DFT results

1. L12 Pt3Ag in Pm-3m: rev-vdW-DF2 DOS within ~0.4 eV of EF 0.890 states/eV per atom
2. Sc3MnAl3Si2 in #189, (10-10) face, 5.7 Å thick: SevenNet-0 (machine-learned potential) (remark: not the ground state) surface energy per unit area 1.46 J/m^2
3. CaRu6P4 in #187, neutral Ru vacancy defect (4-fold site), 33-atom supercell, elemental reference states: r2SCAN ΔEf 0.93 eV
4. Fr2MnCl4 in #139, O atom occupying a Cl lattice site (next to 2 Mn), 1/16 substitution: r2SCAN total spin moment per cell 1 μ_B, largest atomic spin magnetic moment 4.475 μ_B
5. Au3Ag2In2 in #2: PBEsol (remark: doubtful: it relaxed to a cell whose proportions differ from the given one's by over 8%) enthalpy of formation -0.12 eV/atom
6. KCuTe in #187, (11-20) face, 15.4 Å thick: r2SCAN calculated direct gap Eg,dir 1.422 eV
7. Y2Sc5N7 in C2/m, (100) surface, 10.2 Å film: PBEsol calculated direct gap Eg,dir 0.821 eV
8. La3Rh2Pt7 in #12, neutral Rh vacancy defect, 36-atom supercell, elemental reference states: r²SCAN+rVV10 ΔEf 0.75 eV
9. Nb4InSiC2 in #187, neutral Nb vacancy defect (site 2 of 2), 32-atom supercell, elemental reference states: PET-OMat-S (machine-learned potential) ΔEf 3.20 eV
10. Na6OTe2 in #164: PBEsol lowest optical-branch frequency at the BZ center (negative for an imaginary mode) 40.69 cm-1
11. α-TeVO4, (001) face, 18.1 Å thick: optPBE-vdW net spin moment 0.17 μ_B/atom
12. Y2RuAgC in #123, Ta atom occupying an Y lattice site, 1/12 substitution: optB88-vdW DOS within ~0.4 eV of EF 0.455 states/eV per atom
13. In5Al3As8 in #8, Fe atom occupying an Al lattice site (site 2 of 3), 1/6 substitution: HSE06 calculated maximum gap around the Fermi energy 0.854 eV, calculated HOMO-LUMO gap 0.854 eV, total spin moment per cell 5 μ_B, largest atomic spin magnetic moment 3.823 μ_B
14. Ti2TaNbN4 in #139: r²SCAN+SOC enthalpy of formation -1.51 eV/atom
15. strontium nickelate in #221: PBEsol+DMFT highest long-lived on-site d-electron moment in the paramagnetic (PM) phase 0.086 μ_B, largest instantaneous d-shell moment m_inst 1.208 μ_B
16. Al2BAs3 in #44, (010) face, 17.1 Å thick: LDA VBM depth below vacuum 4.78 eV